Calculated properties

Within Meep, on r²SCAN with the gap of HSE06, CdBeSi2N4 (I-4) is found to have a polarization extinction ratio (PER) of the wire grid at 193 nm of 18.6 dB and a transmittance of the wire-grid polariser at a wavelength of 193 nm of 25 %. CaAu6Si2 (P4/mmm) was studied in Meep, on r²SCAN, where its polarization extinction ratio (PER) of the wire grid at 193 nm equals 15.5 dB and its transmittance of the wire-grid polariser at a wavelength of 193 nm equals 26 %.